First-principles data

monoclinic hafnia in P21/c, tantalum at the hafnium position, total spin moment of 1 μB in the 0 charge state and 2 μB in the -1 charge state by HSE06 (remark: such energies were too low in their lab check) → vertical defect-to-conduction-band transition energy, initial charge -1 1.36 eV
beta-Ga2O3 in C2/m, N on O's site, on the O site with 3 Ga neighbours at a mean 1.91 Å, net spin 1 μB at charge +4 and 0 μB at charge +3 by HISS (remark: it has rearranged away from the named sites; the same atoms are lower as another defect; one charge is never the lowest (negative U); the spin is unsure; the host also self-traps holes; such values missed their lab check) → vertical photoionization energy for hole emission from charge state +4 3.54 eV
monoclinic zirconium dioxide in P21/c, ruthenium at the zirconium position, total spin moment of 0 μB in the -2 charge state and 1 μB in the -3 charge state by HISS (remark: a lower electronic state was found; one charge is never the lowest (negative U); such values missed their lab check) → vertical defect-to-conduction-band transition energy, initial charge -3 2.89 eV
alpha-quartz SiO2 in P3221, Ir on Si's site, net spin 1 μB at charge -2 and 2 μB at charge -3, in a metastable form at charge -2 by HISS (remark: a lower electronic state was found; the spin is unsure; an unsure charge correction; such values missed their lab check) → vertical defect-to-conduction-band transition energy, initial charge -3 3.13 eV, vertical optical emission energy, defect to valence band, charge -3 before capture 5.85 eV